Crystal; Space group; Case; Theory; Remark; E − E(R-3 order, 25% unlike pairs) [meV/atom]
nickel titanium oxide; R32, no. 155; R32 chemical order, 88% hetero-pairs; hybrid DFT (HSE06); "not the ground state; doubtful: it includes the strain energy of another functional's geometry"; 46.69
NiGeO3; R32, no. 155; R32 chemical order, 88% hetero-pairs; N12; "not the ground state; doubtful: it includes the strain energy of another functional's geometry"; 45.28
MgTiO3; R-3; R-3 order with 62% unlike pairs; SCAN+rVV10; doubtful: it includes the strain energy of another functional's geometry; 89.26
zinc metatitanate; R32, no. 155; -; MACE-MPA-0 (machine-learned potential); -; 38.29